We ran PBE on TaGeB (Cmcm) and found that its formation enthalpy is -0.35 eV atom⁻¹.
We ran a learned potential, harmonic, on a structure that the potential relaxed and DFT didn't on CsKSr₂Cl₆ (Immm) and found that its frequency of the softest zone-centre optic mode with a machine-learning interatomic potential (negative when imaginary) is -44 cm⁻¹, its MLIP highest zone-center phonon frequency without the non-analytical correction is 249 cm⁻¹, its lowest phonon frequency at cell-doubling wavevectors from a machine-learning potential (negative if imaginary) is -40 cm⁻¹, its imaginary soft-mode frequency from an ML potential (most negative value, 0 if none) is -44 cm⁻¹ and its highest phonon frequency from a machine-learned interatomic potential is 282 cm⁻¹.
We ran PBE on YNMO (P2₁/c) and found that its crystal density is 5.86 g/cm³, its E_compound − E_competing phases is 15 meV atom⁻¹ and its cohesive energy E_c is 6.06 eV atom⁻¹.
We ran r2SCAN on ZnMnPt₂O₆ (Cmmm) and found that its formation enthalpy is -1.09 eV atom⁻¹.
When NaLiO (C2/m) is calculated with HSE06, the theoretical bandgap is 4.50 eV.
We ran r²SCAN+rVV10 on LiTaOF₄ (C2/m) and found that its cell volume per atom is 12.8 A^3/atom.
We ran r²SCAN+D4 on (C₄H₈S₂)(Br₂) (P1̄) and found that its theoretical bandgap is 1.82 eV.
We ran r²SCAN+rVV10 on KAg₂SbS₄ (I4̄2m) and found that its crystal density is 4.26 g/cm³, its E_compound − E_competing phases is 8 meV atom⁻¹ and its cohesive energy E_c is 3.27 eV atom⁻¹.
When AcAu2 (I4/mmm) is calculated with r2SCAN, the net magnetic moment μ is 0.00 μB per atom.
When Cs₄Pb₉ (I4mm) is calculated with r²SCAN with spin-orbit coupling, the overall single-axis fraction of the CBM spin texture (r2SCAN) is 50 % and the valley splitting Δ_v of the valence band edge at the r²SCAN level is 0.000 meV.
We ran PBE on Cs₄SrSb₂ (R3̄m) and found that its cell volume per atom is 65.6 A^3/atom.
When Li2CrCl2F2 (Fdd2) (transition: Néel) is calculated with r²SCAN+U fit to orders, the Curie–Weiss temperature Θ_CW from exchange parameters fitted to magnetic orderings is -40 K, the spin-wave bandwidth from exchange constants fitted to magnetic orderings is 5 meV and the magnon velocity v_m by energy-mapping analysis is 2.5 km/s.
We ran r²SCANh on mercury tungstate (C2/c) and found that its theoretical smallest valence-to-conduction band separation at the same k-point is 3.88 eV, its crystal density is 9.14 g/cm³ and its E_compound − E_competing phases is -38 meV atom⁻¹. In experiments on it, the density is 9.212 g/cm³ (monoclinic).
When Y3C2 (P-3m1) is calculated with r2SCAN, the bulk modulus B_0 is 57 GPa.
When Sr₂H₃Cl (P3̄m1) is calculated with G0W0 with the Bethe-Salpeter equation (from r²SCAN), the theoretical G0W0+BSE optical gap is 3.82 eV, the lowest direct exciton energy (G0W0+BSE) is 3.82 eV and the theoretical binding energy of the exciton associated with the optical gap is 0.26 eV.
We ran r²SCAN+U on cobalt orthosilicate (I4̄2d) and found that its theoretical bandgap is 3.15 eV.
When Ba2ReO4 (I4/mmm) is calculated with r2SCAN, the formation enthalpy is -2.50 eV atom⁻¹.
We ran r²SCANh on CuRhO(PO₄) (C2/c) and found that its theoretical smallest valence-to-conduction band separation at the same k-point is 2.42 eV and its crystal density is 5.36 g/cm³.
We ran HSE06 on layered α-lithium aluminate and found that its theoretical smallest valence-to-conduction band separation at the same k-point is 8.53 eV.
When Sn₂TeS₆ (C2/m) (no spin) is calculated with PBE, the theoretical bandgap is 0.94 eV.
When manganese(II) fluoride (Fd3̄m) is calculated with r2SCAN, the formation enthalpy is -2.67 eV atom⁻¹. As measured, MnF2 (P42/mnm) has a formation enthalpy of -189 kcal/mol (298 K).
When CuIrNb₂O₈ (Imm2) is calculated with r2SCAN, the net magnetic moment μ is 0.17 μB per atom.
When aluminum arsenide (Pbam) is calculated with r²SCAN+rVV10, the formation enthalpy is -0.56 eV atom⁻¹. Experimentally, AlAs (F-43m) has a formation enthalpy of -27.8 kcal/mol (298 K).
When LiYZrO4 (Pmc21) is calculated with r2SCAN, the cell volume per atom is 11.5 A^3/atom.